Q: What does r2SCAN meta-GGA give for a lead atom occupying a silicon lattice site (PbSi) in zircon-type HfSiO4 (remark: this charge state isn't settled)?
A: The Bader charge on Pb for defect charge state q = +3 is 2.12 e, the Bader charge on Pb for defect charge state q = 0 is 2.13 e, the Bader charge on Pb for defect charge state q = -1 is 1.66 e and the Bader charge on Pb for defect charge state q = -2 is 1.33 e.